According to Boltzmann equation in the hybrid HSE06, ditantalum pentoxide (Ta$_2$O$_5$) (Pmmn) has a proportion of lattice thermal conductivity due to interband phonon tunnelling at 300 K (Boltzmann transport, HSE06) of 4.00 %, a ratio of largest to smallest principal lattice thermal conductivity at 300 K from the phonon Boltzmann equation at the HSE06 level of 3.15, a smallest eigenvalue of the HSE06 κ$_l$ tensor at 300 K of 6.00 W/mK, a phonon ⟨Γ/ω⟩ at 300 K (HSE06, BTE) of 2.30 % and a mean phonon thermal conductivity at 300 K from Boltzmann transport with the HSE06 hybrid functional of 12.15 W/mK. In the lab, Ta2O5 (phase not stated) shows a thermal conductivity of 0.2 W/(m K) (thin film coating, photothermal displacement).